First-principles data

Q: What does rev-vdW-DF2 give for an atomic O adlayer on Mo/N-terminated β-Mo2N(001) (1.08 nm² cell)?
A: The work function (7.4 per nm²) is 5.32 eV, the mean Bader charge per adsorbate (7.4 per nm²) is -0.97 e, the work function (9.3 per nm²) is 6.04 eV, the mean Bader charge per adsorbate (9.3 per nm²) is -0.90 e, the work function (11.1 per nm²) is 5.98 eV and the mean Bader charge per adsorbate (11.1 per nm²) is -0.95 e.

Task: estimate the r2SCAN+rVV10 result for a full inhibitor layer of trimethoxy(phenyl)silane (bound by SiPh(OMe)3 → SiC8H11O2* + CH3O*) on bare TiN(100) slab (1.78 nm² cell, 1.1 molecules per nm²) (remark: the full layer's count is a toss-up).
Answer: work function 2.24 eV

Task: estimate the r2SCAN result for a freestanding 0.66-nm-thick (100)-oriented thin film of tantalum in Im-3m (4 atomic layers) (remark: this method missed its lab check on elements' work functions).
Answer: work function 3.85 eV

Task: estimate the r2SCAN result for a freestanding 0.82-nm-thick (111)-oriented thin film of cobalt disilicide in Fm-3m (8 atomic layers, both faces Si-terminated and cut 1.53 Å above the next Si layer) (remark: this method missed its lab check on elements' work functions).
Answer: work function 5.82 eV

Task: estimate the r2SCAN+rVV10 result for pseudomorphic Co/Pt(111) (3 monolayers) (remark: the slab's magnetism may be an artefact).
Answer: work function 4.33 eV, shortest distance from the first layer to substrate Pt 2.60 Å, Bader charge per atom of the first layer 0.27 e, magnitude of the top layer's Hirshfeld spin moment per atom 2.01 μB and top layer's d-band centre relative to the Fermi level -1.77 eV

Task: estimate the RPBE//r2SCAN+rVV10 result for initially bare Mo(100), after adsorbing 10.1 S per nm² (0.79 nm² cell) (remark: r2SCAN+rVV10 missed its lab check on level shifts; r2SCAN+rVV10's magnetism here may be an artefact).
Answer: work function 4.51 eV and change in work function from the unmodified surface 0.61 eV

Task: estimate the rev-vdW-DF2 result for NH2-covered W(110) (1.14 nm² cell).
Answer: work function (10.5 per nm²) 2.48 eV, mean Bader charge per adsorbate (10.5 per nm²) -0.56 e, work function (12.3 per nm²) 2.26 eV, mean Bader charge per adsorbate (12.3 per nm²) -0.56 e, work function (14.1 per nm²) 2.11 eV and mean Bader charge per adsorbate (14.1 per nm²) -0.57 e

Q: What does r2SCAN+rVV10 give for initially bare Al(100), after adsorbing 3.1 O per nm² (1.27 nm² cell) (remark: a rebuilt layer, which a real surface needn't reach; this method missed its lab check on level shifts)?
A: The work function is 4.25 eV and the change in work function from the unmodified surface is -0.17 eV.